Task: estimate the r²SCAN+rVV10 result for SrCaSb (I4/mmm) (at 300 K).
Answer: median free path ℓ of the phonons that carry heat 18 nm, median v_g (heat carriers) 2.4 km/s and median phonon scattering time for heat-carrying modes 8.9 ps

Q: What does r²SCAN+rVV10 give for Cu1 I2 O2 Sr2 (I4/mmm) (at a temperature of 300 K)?
A: The lattice thermal conductivity κ_L is 3.4 W m⁻¹ K⁻¹, the lattice thermal conductivity without isotope scattering is 3.4 W m⁻¹ K⁻¹, the lattice thermal conductivity κ_L for 100 nm grains is 2.4 W m⁻¹ K⁻¹, the phononic thermal diffusivity is 2.0 mm²/s, the C_V per unit volume is 1.66 MJ/(m³ K) and the heat-capacity-weighted anharmonic phonon linewidth as a percentage of frequency is 2.9.

Task: estimate the r²SCAN and r²SCAN+rVV10 result for Ag2 Ga1 Sc1 Se4 (I-4) (remark: signs depend on the cell's orientation).
Answer: electronic contribution to the electro-optic coefficient r41 -4.10 pm/V, electronic contribution to the electro-optic coefficient r63 -4.06 pm/V, electronic contribution to the electro-optic coefficient r13 0.72 pm/V and electronic contribution to the electro-optic coefficient r51 0.73 pm/V

Q: What does r²SCAN give for B1 O8 P2 Rb1 Zn1 (P-1) (at a temperature of 300 K)?
A: The frequency below which phonons contribute 50% of κ_L is 39 cm^-1 and the frequency below which phonons contribute 90% of κ_L is 420 cm^-1.

Q: What does r²SCAN+U give for Ba1 Bi1 La1 Ni1 O6 (P1)?
A: The square root of the a-axis mean-square displacement of O at 298 K is 0.095 angstrom, the b-axis RMS displacement of O at 298 K is 0.096 angstrom and the root-mean-square displacement of oxygen along the c axis at 298 K is 0.094 angstrom.

Task: estimate the HSE06 + spin-orbit coupling result for hole transport in As1 Ge3 P2 (C2/m).
Answer: Seebeck coefficient (1e+18 cm⁻³ doping, 600 K) 542 μV K⁻¹, Seebeck coefficient (1e+19 cm⁻³ doping, 600 K) 345 μV K⁻¹, Seebeck coefficient (1e+20 cm⁻³ doping, 600 K) 159 μV K⁻¹ and Seebeck coefficient (1e+21 cm⁻³ doping, 600 K) 33 μV K⁻¹

Task: estimate the HSE06 result for Ge1 O4 Sn1 (Cmmm).
Answer: optical dielectric constant 3.95, optical index n 1.99, birefringence magnitude 0.090, normal-incidence reflectivity from ε_∞ 0.109 and electronic polarizability 7.57 Å³ per formula unit

Q: What does PBEsol + spin-orbit coupling give for Ge1 Sb1 Te3 (R3m)?
A: The critical temperature T_c (Coulomb pseudopotential μ* = 0.10) is 1.7 K and the critical temperature T_c (Coulomb pseudopotential μ* = 0.16) is 0.68 K.

Q: What does HSE06 + spin-orbit coupling give for CB electrons in Ag1 La3 S7 Sn1 (P6_3)?
A: The Seebeck coefficient (1e+18 cm⁻³ doping, 300 K) is -547 μV K⁻¹, the Seebeck coefficient (1e+19 cm⁻³ doping, 300 K) is -351 μV K⁻¹, the Seebeck coefficient (1e+20 cm⁻³ doping, 300 K) is -170 μV K⁻¹ and the Seebeck coefficient (1e+21 cm⁻³ doping, 300 K) is -63 μV K⁻¹.

Q: What does PBEsol+U give for La2 Ni1 O6 Ru1 (P2_1/c)?
A: The ν of the strongest IR band is 390 cm^-1, the absolute infrared intensity of the most intense band is 1424 km/mol, the summed IR intensity ΣI_IR is 9506 km/mol and the highest LO frequency of the IR-active modes is 653 cm^-1.

Q: What does r²SCAN+U and HSE06 give for Be3 Ge3 Mn4 O12 S1 (P-43n) (remark: signs depend on the cell's orientation)?
A: The piezoelectric modulus d14 is 2.3 pC/N.

Task: estimate the r²SCAN+rVV10 and r²SCAN result for Si1 Te1 (C2).
Answer: C11 32.9 GPa, C12 12.5 GPa, C13 14.6 GPa, C22 89.5 GPa, C23 2.7 GPa and C33 25.4 GPa

Task: estimate the r²SCAN result for As1 O5 S1 (P-1) (remark: has imaginary modes; without LO-TO splitting).
Answer: highest phonon wavenumber at q = 0 (without LO–TO splitting) 1150 cm^-1

Task: estimate the r²SCAN+rVV10 result for Au3 Rb3 Sb2 (R-3m) (remark: without LO-TO splitting).
Answer: highest phonon wavenumber at q = 0 (without LO–TO splitting) 189 cm^-1

Q: What does r²SCAN give for orthorhombic Ca2Sn?
A: The rms vibrational amplitude of calcium along a single axis at T = 0 K is 0.058 angstrom and the rms vibrational amplitude of tin along a single axis at T = 0 K is 0.043 angstrom.

Q: What does r²SCAN+U and HSE06 give for Mn1 O6 Sc2 Sn1 (R3)?
A: The largest squared electromechanical coupling factor for thickness-shear vibration is 0.3 %, the maximum effective transverse piezoelectric coefficient e_31,f is 0.30 C/m² and the maximum thin-film energy harvesting figure of merit is 0.68 GPa.